| Compound | System | Method | Remark | Hf 4f7/2 CLS relative to the substrate component [eV] |
|---|---|---|---|---|
| bare monoclinic HfO2(-111) | surface Hf atom (bonded to 6 O, and to N of the adsorbate; 0.8 Å below the adsorbate-free surface's top heavy atom) beside the adsorbed product of the step SiH(NMe2)3 → SiH(NMe2)2* + NMe2*, coverage 0.76 per nm² | HSE06 ΔSCF on r2SCAN+rVV10 geometries | its lab check passed, but had no case like this; the product may have lower forms; less sure for a transition metal in a compound | -0.21 |